* hydroxylated anatase TiO2(001) surface (4.7 terminal OH/nm²), surface O atom (bonded to H and 2 Ti; 1.2 Å below the adsorbate-free surface's top heavy atom) beside intact adsorbed MoF6, coverage 0.78 per nm²: r2SCAN+rVV10 (remark: the real surface's full reconstruction is left out; at best metastable, as a reacted form is lower) bond distance R(O–H) 0.98 Å, distance from O to its nearest bonded Ti neighbour 1.89 Å, maximum bond distance r_max(O–Ti) 2.12 Å
* amorphous InGaZnO4 with 6.9 OH per nm², O atom (in C8H19N2OW; bonded to H and W; accepting an H bond from O) of the adsorbed product of the step O-W(NtBu)2(NMe2)* + H2O → O-W(NtBu)2(OH)* + HNMe2 (earlier: W(NtBu)2(NMe2)2 binds at O-H and loses NMe2 as HNMe2), coverage 0.86 per nm²: r2SCAN+rVV10 (remark: one small patch, and a learned potential made the glass; the surface is metastable, as it has a lower form; the product may have lower forms) bond distance R(O–H) 0.96 Å, bond distance R(O–W) 1.99 Å, length of the hydrogen bond accepted from oxygen, measured between H and the acceptor 1.73 Å, height relative to the topmost heavy atom of the surface before adsorption -0.3 Å